Calculated properties

WC predicts that CaHfSb₂ (R3̄m, no. 166) has a density of states within about 0.4 eV of the Fermi level of 0.262 states/eV per atom. DFT (r2SCAN) gives YZrCo2Al (Imm2) a density of states within about 0.4 eV of the Fermi level of 0.897 states/eV per atom. LAK gives CrCoSi (P6₃/mmc, no. 194) a density of states within about 0.4 eV of the Fermi level of 0.538 states/eV per atom, a spin polarisation near the Fermi level of 1.60 % and a largest spin moment on one atom of 2.464 μB. OFR2 gives Cu3Au-type MnNi₃ a density of states within about 0.4 eV of the Fermi level of 0.920 states/eV per atom, a spin polarisation near the Fermi level of 9.10 % and a largest spin moment on one atom of 3.315 μB. In the lab, MnNi3 (Pm-3m) shows an ordered moment of 3.18 μB (for Mn, ordered alloy, average Mn moment). hybrid DFT (HSE06) gives SrCaGe2N2 (P4mm) (1 + 1 superlattice) a density of states within about 0.4 eV of the Fermi level of 0.150 states/eV per atom, a shear modulus (Hill average) of 45.18 GPa, a Young's modulus (Hill average) of 113.7 GPa, a highest zone-centre vibration of the computed cell of 759.6 cm⁻¹, a Poisson's ratio (Hill average) of 0.259 and a longitudinal speed of sound in a polycrystal of 5.351 km/s. BEEF-vdW predicts that Ti2Cu5Ni5 (Pmma) (2 + 2 superlattice) has a density of states within about 0.4 eV of the Fermi level of 0.599 states/eV per atom. DFT (PBEsol) gives MoNi₃Cu₂Pd₂ (Pmm2, no. 25) (1 + 1 superlattice) a density of states within about 0.4 eV of the Fermi level of 1.053 states/eV per atom. mBEEF predicts that Zr4C3S (Cmmm) has a density of states within about 0.4 eV of the Fermi level of 0.271 states/eV per atom. DFT (r2SCAN) predicts that Ti₆GeSb (Amm2, no. 38) (1 + 1 superlattice) has a density of states within about 0.4 eV of the Fermi level of 0.910 states/eV per atom. AM05 predicts that CaAg₂ (P6/mmm, no. 191) has a density of states within about 0.4 eV of the Fermi level of 0.401 states/eV per atom. DFT (PBEsol) predicts that Pt₅Sn (Cmmm, no. 65) has a density of states within about 0.4 eV of the Fermi level of 0.794 states/eV per atom. OFR2 predicts that CaAu₃Ga (I4mm, no. 107) has a density of states within about 0.4 eV of the Fermi level of 0.383 states/eV per atom.